Simulation summary

According to ωB97X-D3(BJ), gaseous Ir(PF3)4 (name: tetrakis(trifluorophosphine)iridium) has a center-to-ligand Ir-P separation of 2.200 angstrom, a smallest phosphorus–iridium–phosphorus angle of 98 degrees and a maximum P-Ir-P angle of 136 degrees.
According to r2SCAN-D4//ωB97X-D3(BJ), the electron-induced ionization and fragmentation of an isolated Zn(OSiH₃) molecule into atomic zinc and a rearranged SiH₃O⁺ ion (2 outgoing electrons) (remark: not checked against measurements) has a thermochemical reaction threshold ΔE(0 K) of 8.50 eV.
According to PBEsol on HSE06 geometries, a Zr substitutional on Al in corundum (aluminum oxide) (charge -1, spin 1, about C3 symmetry, nucleus: Al with 6 O at 1.81 to 1.99 Å, 3.63 Å from the atom with the most spin, mean of 3 alike) (remark: the isotropic part lacks core polarization) has a ²⁷Al isotropic hyperfine coupling constant of 15.5 MHz and a b(²⁷Al) = (A∥ − A_iso)/2 of 0.59 MHz.
According to LAK on r2SCAN geometries, a Zn atom (bonded to 3 O; 2.81 Å from the defect) at an O vacancy holding two H (charge +2; as one H on metal and a hydroxyl; the missing O was bonded to 2 Ga and 1 Zn; nearest metals Ga at 2.0 Å, Zn at 2.1 Å, Ga at 2.5 Å, Ga at 3.1 Å and In at 3.4 Å) in amorphous InGaZnO4 (remark: such values missed their lab check; a learned potential made the glass) has a zinc-67 quadrupolar coupling C_Q of 52.9 MHz.
According to optB88-vdW//rev-vdW-DF2, SiH3Br adsorbed on Si-terminated TaSi2(10-12) (remark: the same calculation in rev-vdW-DF2 missed its lab check on binding energies) has an adsorption Gibbs free energy ΔG_ads(T, p) at T = 200 °C and p = 10 Pa, harmonic approximation of 0.70 eV, an adsorption Gibbs free energy ΔG_ads(T, p) at T = 300 °C and p = 10 Pa, harmonic approximation of 0.92 eV and an adsorption Gibbs free energy ΔG_ads(T, p) at T = 400 °C and p = 10 Pa, harmonic approximation of 1.13 eV.
At the PBEsol + transition-state theory with r2SCAN vibrations level, an extra Si atom adsorbed on the terminating Si layer of MnP-type RhSi(001) (most stable termination, unreconstructed) (remark: the same calculation in r2SCAN missed its lab check on pure metals' adatoms; its lowest form is Si vacancy plus 2 × Si adatom; a lower path may exist; a lower form of the defect may exist; this ideal face wouldn't be stable in equilibrium) shows a log10 of the single-defect diffusivity transverse to [010] in cm² s⁻¹ at 300 °C of -12.2.
According to PBEsol ΔSCF on r2SCAN geometries, a La vacancy in A-lanthana (charge -3, atom: O with 3 La at 2.29 to 2.32 Å, 2.5 Å from the defect) (remark: such values missed their lab check) has a ΔEB(O 1s) relative to the same site in the perfect lattice of -0.72 eV and an O 1s binding energy minus its site-averaged value in the defect-free lattice of -0.59 eV.
At the HSE06 ΔSCF on r2SCAN+rVV10 geometries level, a Zr atom (in Cl2H2NZr; bonded to N and 2 Cl, and to 4 N of the surface) of the adsorbed product of the step N-ZrCl3* + NH3 → N-ZrCl2(NH2)* + HCl (earlier: ZrCl4 binds at N-H and loses Cl as HCl) on β-Si₃N₄(0001) surface with 6.0 NH₂ and 6.0 NH groups per nm² (adsorbate coverage of 0.67 per nm²) (remark: not checked against measurements; the product may have lower forms; less sure for a transition metal in a compound) shows a Zr 3d5/2 CLS relative to Zr coordinated to 4 Cl in an isolated ZrCl₄ molecule of -4.41 eV.
According to r2SCAN meta-GGA, an Cu atom inserted into amorphous MgSiO₃ (+1 charge state, Fermi level at the middle of the gap, averaged over supercells using the most stable site in each) (remark: not checked against measurements; a learned potential made the glass; the glass settled further in some cells) has a solution energy referenced to bulk Cu of 0.82 eV and a solution energy with a gas-phase Cu atom as reference of -3.08 eV.
At the HSE06 on r2SCAN+rVV10 geometries level, wurtzite-structure Al₀.₇₅Sc₀.₂₅N with 16.7% of its cation sites occupied by Y (ε = -3% (biaxial), (0001) film, Al₂₈Sc₁₂Y₈N₄₈ SQS supercell, collective wurtzite-to-wurtzite inversion via the layered-hexagonal geometry) (remark: not checked against measurements) shows a polarisation switching barrier of 420.8 meV per formula unit.
According to ωB97M-V//r2SCAN+rVV10, the reaction SnCl2* + 2 F* → Sn vacancy + SnF2Cl2(g) at a top Sn atom (originally bonded to 5 O and 1 F) on fluorinated rutile SnO2(110), with 9.3 F per nm² (1.29 nm² cell) (remark: not checked against measurements; a state may be metastable; sensitive to the slab's thickness) has an energy required for desorption of the etch product of 2.87 eV.
At the CCSD(T)//ωB97X-D3(BJ) level, the reaction MoSF₄(g) + e⁻ → MoF₄⁻(g) + S(g) (remark: not checked against measurements; a large triples correction) shows a thermochemical reaction threshold ΔE(0 K) of 1.33 eV.
At the rev-vdW-DF2 level, an ordered monolayer of the sulfonic acid C12H26O3S (R-SO3H → RSO3* + ½ H2, R = dodecyl) on bare Mo(110) surface (4.77 molecules per square nanometre, with 1 in the computational cell) (remark: this kind of calculation missed its lab check) shows a height of the monolayer's topmost atom above that of the uncoated surface, excluding hydrogen atoms of 15.9 angstrom.
According to ωB97M-V/C-PCM//B3LYP-D4, the aqueous cleavage of the Si-O bond of Si(OSiH3)F2-OSiH3 (a cluster model of SiO2) by HF (6 further explicit waters, etchant at 1 mol/L, an alternative to the lowest path found, associative path) (remark: this method missed its lab check) has an overall free-energy barrier ΔG‡ (25 °C, largest climb from the reactants or any earlier minimum) of 52.3 kJ/mol.
At the HSE06 hybrid DFT level, a B interstitial in rutile titanium dioxide (chemical potentials referenced to the elemental phases) (remark: a lower state may be missing; not checked against measurements) shows an E_form (EF at midgap) of -5.25 eV, a favored charge state for the Fermi level at the gap center of 3 e, a formation energy at the VBM for charge state +3 of -10.36 eV and a formation energy at the VBM for charge state +2 of -7.18 eV.
According to LAK + Landauer transport, the Σ3 (22-1)/(001)[1-10] asymmetric tilt grain boundary in CsCl-type RuAl (remark: the same calculation in r2SCAN missed its lab check on pure metals' clean boundaries) has a resistance–area product (RA) of 1.91 fΩ m², a mean reflection coefficient for electrons arriving from the (22-1) grain of 72.8 %, a mean reflection coefficient for electrons arriving from the (001) grain of 70.2 % and a Landauer–Büttiker conductance per unit area of 0.3743 ×10¹⁵ S/m².
According to rev-vdW-DF2, the H-transfer step from adsorbed CH₂CH₂OH to the Pt(111) surface, CH₂CH₂OH* → CH₂CHOH* + H* (remark: not checked against measurements) has a ΔEr (each adsorbed species calculated separately) of -0.35 eV.
At the optB88-vdW//rev-vdW-DF2 level, the dissociation of adsorbed CHCHCHCHC into adsorbed CHCHCHC and adsorbed CH on the Ru/Si-terminated (110) surface of CsCl-type RuSi (remark: not checked against measurements; the surface itself rearranges) shows a ΔEr (each adsorbed species calculated separately) of 0.98 eV.
At the DD-PBE0 on HSE06 geometries level, a Cu substitutional on Ti in antiferrodistortive STO (charge state -1, total spin 1, approximate point group C1) (remark: some of the distortion may be the host's own) shows a sum of Cu atomic spin populations of 1.05 electrons, a sum of O atomic spin populations of 0.88 electrons, a sum of Sr atomic spin populations of -0.02 electrons and a sum of Ti atomic spin populations of 0.09 electrons.
According to rev-vdW-DF2//r2SCAN+rVV10, an inhibitor layer of aniline (bound by aniline + Cl* → C6H6N* + HCl) on SiO₂(101) (α-cristobalite, 4.9 surface Cl/nm²) (1.63 nm² supercell) (remark: r2SCAN+rVV10 missed its lab check on layers' densities and losses; this layer may not form) has a reaction energy per molecule for raising the grafting density from 3.7 to 4.3 nm⁻² of -0.06 eV and a reaction energy per molecule for raising the grafting density from 4.3 to 4.9 nm⁻² of -0.06 eV.
According to harmonic transition-state theory on r2SCAN+rVV10//rev-vdW-DF2, the reaction of adsorbed cyclo[CCCH₂CH₂CHCHCHCH₂] with adsorbed O to adsorbed cyclo[CCCH₂CH₂CCHCHCH₂] and OH on Rh(211) (remark: the same calculation in rev-vdW-DF2 missed its lab check on barriers; the slab's lower magnetic state isn't used) has a log10 of the forward rate coefficient in s⁻¹ per surface site at 200 °C, for unit coverages of the reactants of -4.3, a log10 of the forward rate coefficient in s⁻¹ per surface site at 300 °C, for unit coverages of the reactants of -1.3, a log10 of the forward rate coefficient in s⁻¹ per surface site at 400 °C, for unit coverages of the reactants of 0.7 and a log10(k_rev/s⁻¹) at 300 °C, per site at unit coverages of -1.1.
At the r2SCAN+rVV10 level, the reaction Si-C + HCl → Si-Cl + H-C of one molecule with one Si-C bond in organosilicate glass (SiCOH) with 25% of the bridging O atoms replaced by CH₂ (Si₃₂C₁₆O₄₈H₃₂ supercell) (product state for one representative 1.86 Å Si–C bond, attacked Si initially coordinated by 2 O and 2 C, leaving C by 2 H and 2 Si at 107°, 110° and 115° to that bond) (remark: the glass is a bond-switching model) shows an atoms-in-molecules (AIM) charge on the Si undergoing attack of 3.08 e, a partial charge (Bader) on the leaving C of -0.73 e, a q_Bader(Cl of the molecule) of -0.77 e and a net atomic charge of the transferred H from Bader analysis of 0.02 e.
According to HSE06 hybrid DFT, a Mg vacancy next to a H interstitial in magnesium oxide (space group Fm-3m) (lowest-energy configuration for each charge state) (remark: the supercell may bias an open shell's anisotropy; not checked against measurements) has a CTL (+1/0) referenced to the valence band edge, cell volume changed hydrostatically by -1.5% of 0.229 eV, a CTL (+1/0) referenced to the valence band edge, cell volume changed hydrostatically by +1.5% of 0.253 eV, a charge transition level ε(+1/0) relative to the VBM at -2% biaxial strain in the (001) plane, most favorable defect orientation of 0.144 eV, a charge transition level ε(+1/0) relative to the VBM at +2% biaxial strain in the (001) plane, most favorable defect orientation of 0.199 eV, a CTL (+1/0) from the valence band edge at -1% strain, [110] uniaxial loading, most favourable orientation of 0.203 eV and a CTL (+1/0) from the valence band edge at +1% strain, [110] uniaxial loading, most favourable orientation of 0.199 eV.
At the r2SCAN meta-GGA level, a Ga atom (bonded to 4 O; 3.66 Å from the defect) at interstitial H (charge -1; as H on metal; nearest metals Zn at 1.7 Å, Ga at 1.7 Å, Ga at 3.1 Å, Ga at 3.4 Å and Zn at 3.5 Å) in amorphous In-Ga-Zn oxide (In:Ga:Zn = 2:2:1) (remark: such values missed their lab check; a learned potential made the glass; usually not the lowest form at this charge) shows a C_Q(⁷¹Ga) of 16.0 MHz and a ηQ of 0.58.